Simulation summary

Compound; Space group; Theory; Remark; Result; measured
Rb2MgGeTe4; I-42m; HISS; -; volume per atom 35.7 A^3/atom; -
rutile VO2; -; PET-OMat-S (machine-learned potential); "doubtful: it relaxed to a cell whose proportions differ from the given one's by over 8%; without LO-TO splitting"; highest optical phonon frequency at Γ 770 cm^-1; VO2 (low-temperature phase, P21/c): highest zone-centre phonon 710 cm⁻¹ (infrared-active, E perpendicular to a_m, infrared spectroscopy)